When gaseous CrI (name: chromium monoiodide) is calculated with ωB97M-V//ωB97X-D3(BJ) (remark: not checked against measurements; a ground state's spin is unsure; probably a little low, as the bonds to iodine come out too short), the vertical detachment energy (VDE) of the anion is 1.38 eV. We ran B2GP-PLYP-D3(BJ)//ωB97X-D3(BJ) on the reaction FeF$_{2}$(CO)(g) + e⁻ → FeF(CO)⁺(g) + F(g) + 2e⁻ (remark: not checked against measurements) and found that its thermochemical reaction threshold ΔE(0 K) is 12.76 eV. We ran LAK on r²SCAN geometries on an In atom (bonded to 5 O; 3.79 Å from the defect) at an O vacancy holding two H (charge 0; as one H on metal and a hydroxyl; the missing O was bonded to 3 In; nearest metals In at 2.0 Å, In at 2.1 Å, In at 2.3 Å, Zn at 3.0 Å and Zn at 3.2 Å) in amorphous InGaZnO$_{4}$ (remark: such values missed their lab check, which had only other elements; a learned potential made the glass; it may ionize in a larger cell; includes a lasting rearrangement of the glass) and found that its ¹¹⁵In nuclear quadrupole coupling constant (C_Q) is 377 MHz. When the reaction Ti(N(CH3)2)* → Ti* + N(CH3)2* on Al-terminated γ-TiAl(110) is calculated with RPBE//rev-vdW-DF2 (remark: may include the slab's own magnetism), the barrier height from the adsorbed reactant to the transition state is 1.02 eV. We ran transition-state theory on r²SCAN+rVV10 on the reaction O-[C3H9Si]* + Ta(NMe2)5 → O-Ta(NMe2)4* + [C3H9Si]NMe2 (Ta(NMe2)5 = pentakis(dimethylamido)tantalum) at a full inhibitor layer of (dimethylamino)trimethylsilane (bound by SiMe3(NMe2) + H* → SiC3H9* + C2H7N; 0.7 per nm²) on SiOCH model surface of methylated a-SiO$_{2}$ (2.8 Si-CH$_{3}$/nm², 1.4 OH/nm²) (at a gas pressure of 10 Pa, in a 1.45 nm² simulation cell) (remark: not checked against measurements; a higher saddle may lie on the way; from a constrained structure, not a true saddle; one patch of a glass that a learned potential made; the slab may have a lower form; with estimated vibrations) and found that its log10 of the forward prefactor in s⁻¹ at 250 °C, with the adsorbed state as the initial state is 13.8 and its log10 of the surface reaction rate constant relative to the adsorbed state, k in s⁻¹, T = 250 °C is -11.4. We ran r²SCAN+rVV10 on a freestanding (111)-oriented ZrO$_{2}$ thin film 2 cation layers thick, cut from the ferroelectric orthorhombic Pca2_1 phase (polar axis: c, substitution: O → 2 F, substitutions per face per cell: 4, cell area: 46 Å², face labels: by as-cut polarization) (remark: not checked against measurements; the film left that phase as it relaxed, and what it became depends on the search; the phase may yet survive in DFT) and found that its cation layer 1–2 spacing (numbering from the +P face) is 3.701 Å. We ran r²SCAN on r²SCAN+rVV10 geometries on an O atom (bonded to C; 5.3 Å above the adsorbate-free surface's top heavy atom) of intact adsorbed Mo(CO)6 on bare TiN (100) substrate (surface coverage 0.86 nm⁻²) and found that its net Bader charge of the oxygen atom in the ground state is -1.13 e. When the gas-phase reaction SeCl2 + NH3 → SeCl(NH2) + HCl is calculated with r²SCAN-D4//PBE0-D3(BJ) (remark: not checked against measurements), the ΔH_298K for the reaction is 1.2 kJ/mol. We ran RPBE + harmonic transition-state theory on rescaled r²SCAN geometries and vibrations on hydrogen hopping between interstitial positions in divanadium nitride (space group P$\bar{3}$1m, trigonal) (slowest axis [001], without tunneling correction) (remark: not checked against measurements; reaching this path from the most stable site may cost more) and found that its base-10 logarithm of the diffusivity D (m²/s) at 100 °C is -23.0, its base-10 logarithm of the diffusivity D (m²/s) at 400 °C is -15.3, its base-10 logarithm of the diffusivity D (m²/s) at 800 °C is -11.8, its Arrhenius activation energy E$_{a}$ of diffusion at 400 °C is 1.26 eV and its log₁₀ of the diffusivity prefactor in m²/s at 400 °C is -5.9. We ran optB88-vdW on rev-vdW-DF2 geometries on an ordered monolayer of the carboxylic acid C5H10O2 (R-COOH → RCOO* + H*, R = butyl, H* on a surface anion) on bare anatase TiO$_{2}$(101) slab (remark: not checked against measurements; a small difference, which magnifies errors) and found that its energy change per molecule added on taking the packing density from 2.58 to 3.45 per nm² (negative if energy is released) is -1.7 eV. We ran r²SCAN molecular dynamics on a struck C lattice atom in silicon carbide (space group F$\bar{4}$3m, cubic) (struck atom bonded to 4 Si, 24.8 eV transferred, single event, 184 atoms per cell, 0 K, initial momentum ~3° off [110] and 33° off the direction to a bonded atom, C lying 3.1 Å downrange at a lateral offset of 0.2 Å) and found that its time of maximum potential energy is 44.7 fs, its distance between the recoiling atom and its original site at the time of maximum PE is 3.94 Å, its d$_{min}$(C–C) reached in the cell is 1.16 Å, its minimum C–Si distance reached in the cell is 1.32 Å and its d$_{min}$(Si–Si) reached in the cell is 2.05 Å. When Si–Si bond rupture in aqueous medium with F⁻ as the etching species (silicon represented by the cluster SiH$_{2}$(OH)–SiH$_{2}$OH) (associative attack at 1 molar etchant, with 3 more water molecules included explicitly) is calculated with r²SCAN-D4/SMD//B3LYP-D4 (remark: this method missed its lab check), the free energy of the pre-reaction complex with respect to the isolated reactants at 25 °C is 1.6 kJ/mol, the activation free energy from the separated reactants to the first transition state (Si–F bond formation) at 25 °C is 26.2 kJ/mol, the ΔG for forming the first intermediate, an adduct, from the separate reactants at 25 °C is 22.5 kJ/mol, the G$_{rel}$ of the second TS (Si–Si bond rupture, 25 °C, zero at the isolated reactants) is 62.6 kJ/mol, the ΔG of the second intermediate vs. separated reactants (bond broken, new group bound to the center, 25 °C) is 48.7 kJ/mol and the Gibbs free energy of the product complex relative to the separated reactants at 25 °C is -98.8 kJ/mol. When the reaction CH3C(O)CCHC(CCH)CH(CH)CH2* + O* → CH3C(O)CCHC(CCH)CH(C)CH2* + OH* on Ru(10-15) is calculated with harmonic transition-state theory on r²SCAN+rVV10//rev-vdW-DF2 (remark: the same calculation in rev-vdW-DF2 missed its lab check on barriers), the log10(k$_{f}$/s⁻¹) at 200 °C, per site at unit coverages is -2.4, the log10(k$_{f}$/s⁻¹) at 300 °C, per site at unit coverages is 0.4, the log10(k$_{f}$/s⁻¹) at 400 °C, per site at unit coverages is 2.3 and the base-10 logarithm of the per-site reverse rate constant in s⁻¹ at 300 °C and unit coverages is 1.3. We ran r²SCAN ΔSCF on r²SCAN+rVV10 geometries on a surface O atom (bonded to 2 H and Hf; donating an H bond to O; 0.4 Å above the adsorbate-free surface's top heavy atom) beside reacted tBuCOOH (split into C5H9O2 (on Hf) and H (on O)) on hydroxylated monoclinic HfO2(-111), with 2.3 terminal OH and 2.3 bridging OH per nm² (coverage 0.76 per nm²) (remark: its lab check passed, but had no case like this; other products may be lower) and found that its O 1s core-level binding energy (CLBE, from the surface's pre-adsorption vacuum level, aligned to one measured peak) is 538.48 eV, its O 1s relative binding energy (substrate line set to zero) is 3.28 eV, its O 1s BE shift from the substrate line (initial-state part only) is 1.35 eV and its ΔBE_final(O 1s) vs. substrate peak is 1.93 eV. We ran rev-vdW-DF2 on the elementary step AlH$_{2}$Br* + * → AlH$_{2}$* + Br* on Mo(110) (remark: this method puts whole depositions too far uphill) and found that its energy of reaction with all species adsorbed separately is -0.42 eV. When a surface Co atom (bonded to 2 H and 9 Co; 0.1 Å above the adsorbate-free surface's top heavy atom) beside reacted AsH3 (split into As (on Co) and 3 × H (on Co)) on bare (0001)-oriented cobalt surface (surface coverage 1.19 nm⁻²) is calculated with PBEsol ΔSCF on r²SCAN+rVV10 geometries (remark: its lab check passed, but had no case like this; its calibration, in a metal, may not carry over; other products may be lower; about the mean of a spin-split line), the Co 2p3/2 core-level binding energy relative to E$_{F}$ (calibrated against one experimental peak) is 778.23 eV. When Ca and Hf co-doped wurtzite AlN (8.33% and 8.33% of cation sites, respectively) ((0001) film, 0% epitaxial strain, one Al$_{40}$Ca$_{4}$Hf$_{4}$N$_{48}$ SQS supercell) is calculated with PBEsol (remark: the same calculation in HSE06 missed its lab check), the theoretical band gap E$_{g}$ (counting any defect levels) is 2.5 eV. We ran r2SCAN on an O vacancy with added NH near the interface of amorphous HfO2 on amorphous In2O3 (2.4 Å into the amorphous In2O3 from interface 1) (remark: one site in one model; a metastable level in HSE06; the glass itself may hold the carrier; the passivant doesn't stay bonded at the defect; the same calculation in HSE06 missed its lab check) and found that its E$_{t}$ − E$_{v}$ (+1/0), a-In$_{2}$O$_{3}$ is 0.90 eV. When a hydrogen interstitial paired with a hydrogen interstitial (H$_{i}$–H$_{i}$) in beta-silicon nitride (space group P6$_{3}$/m, hexagonal) (charge -1, spin 1/2, about Cs symmetry, nucleus: Si with 4 N at 1.70 to 1.74 Å, 3.13 Å from the atom with the most spin) is calculated with HSE06 (remark: this charge is never the stable one; the isotropic part lacks core polarization), the A$_{iso}$(²⁹Si) is -114 MHz and the A$_{dip}$(²⁹Si) (A∥ = A$_{iso}$ + 2A_dip) is -6.43 MHz. When the gas-phase dissociation Si(tBu)F3⁺ → SiF3 + tBu⁺ is calculated with ωB97M-V//ωB97X-D3(BJ) (remark: not checked against measurements), the dissociation energy D_0 is 0.74 eV. We ran a collision-limit estimate on PBE0-D3(BJ) on the gas-phase reaction HfCl3(NEt2) → HfCl3 + NEt2 (remark: not checked against measurements) and found that its log10(k∞,max/s⁻¹) at 200 °C is -23.5, its log10(k∞,max/s⁻¹) at 300 °C is -16.1 and its log10(k∞,max/s⁻¹) at 400 °C is -10.9. When Pca21-phase Hf$_{0.5}$Zr$_{0.5}$O$_{2}$ doped with 3.12% Ga and 3.12% Sc (cation-site basis) and containing 1.56% compensating O vacancies (O-site basis) (zero stress, one Hf$_{15}$Zr$_{15}$GaScO$_{63}$ SQS supercell, coherent switching, oxygen moving across the cation planes, Pbcm pathway) is calculated with LDA (remark: the same calculation in r2SCAN+rVV10 missed its lab check; real films switch at far lower fields), the ideal coercive field from the steepest point of the switching energy profile, forward is 16.3 MV/cm and the intrinsic E$_{c}$ from the steepest slope of the path (backward) is 16.5 MV/cm. We ran r2SCAN on interstitial C at the coincidence interface of Si-terminated NiSi2(111) with Si-terminated 3C-SiC(111) (one solute atom per 1.13 nm², matched at 9:13 surface cells, rotated by 13.9°, SiC strained by 2.9% and 2.9%) (remark: not checked against measurements; an idealized interface, with no sites tried inside the SiC) and found that its segregation energy at the most stable site, relative to an interstitial site in bulk NiSi$_{2}$ (negative = favourable) is -1.87 eV. When MnP-type WP (space group Pnma) is calculated with rev-vdW-DF2 (remark: not checked against measurements), the ΔG$_{f}$ at T = 200 °C (harmonic, reference states: solid W, black P) is -0.373 eV/atom, the ΔG$_{f}$ at T = 300 °C (harmonic, reference states: solid W, black P) is -0.370 eV/atom and the ΔG$_{f}$ at T = 400 °C (harmonic, reference states: solid W, black P) is -0.368 eV/atom.